We ran r2SCAN on potassium hexaboride (KB₆) in Pm3̄m and found that its least plasma energy over polarisations is 4.56 eV, its ratio of the second-greatest to the greatest of the three principal plasma energies is 1, its share of sunlight that a flat surface absorbs is 42 %, its transmittance of daylight through a film 10 nm thick is 96 %, its plasmonic quality −ε1/ε2 at 800 nm is 4.13 and its reflectance at 800 nm is 85 %. When ordered Mg₀.₅Cd₀.₅Te in P4̄m2 is calculated with r²SCAN+rVV10, the density is 4.79 g/cm³, the energy above competing phases is 3 meV/atom and the cohesive energy is 2.81 eV/atom. We ran AMSET without the carriers' screening of phonons (r²SCAN's bands fitted to HSE06's, with spin-orbit coupling) on rhombohedral Al4C3 in R-3m and found that its share of polar phonons in the pure crystal's scattering of electrons at 300 K is 88 %, its ratio of the best axis's peak power factor with electrons at 300 K by AMSET to the worst axis's at that doping is 4.3, its peak power factor with electrons at 300 K by AMSET along the best axis is 21.5 μW/(cm K²), its conductivity with 10¹⁹ electrons per cm³ at 300 K by AMSET is 248 S/cm and its mobility with 10¹⁹ electrons per cm³ at 300 K by AMSET is 155 cm²/(V s). When SrGa₂P₂ in R3̄m is calculated with r²SCAN+rVV10, the volume is 22.1 Å³/atom. We ran a fit to the RPA's screening (on r²SCAN's bands) on Cu₂CdSiTeSe₃ in Cm and found that its inverse range of the screening is 1.21 Å⁻¹. When gallium niobate (GaNbO₄) in C2/m (temperature: 300) is calculated with Boltzmann equation in the hybrid HSE06, the mean lattice thermal conductivity at 300 K by the Boltzmann equation in HSE06 is 8.97 W/(m K), the lattice thermal conductivity in its worst direction at 300 K by the Boltzmann equation in HSE06 is 7.54 W/(m K), the ratio of the best direction's lattice thermal conductivity to the worst's at 300 K by the Boltzmann equation in HSE06 is 1.41, the mean width of the phonons, as a share of their frequency, at 300 K by the Boltzmann equation in HSE06 is 2.47 % and the share of the lattice thermal conductivity that is tunnelling between modes at 300 K by the Boltzmann equation in HSE06 is 6.02 %. When trirutile Cr₂WO₆ is calculated with r²SCAN+U, the free path beyond which half of the heat is carried at 300 K by the Boltzmann equation in r2SCAN+U is 154.9 nm, the share of the heat-carrying phonons' scattering that is by four-phonon collisions at 300 K by the Boltzmann equation in r2SCAN+U is 2.9 % and the rise in the lattice thermal conductivity in r2SCAN+U at 300 K with one isotope of each element is 1.38 %. We ran r²SCAN, from the optical spectrum on Ni15O16 in R-3m and found that its plasma energy of the free electrons is 0.80 eV.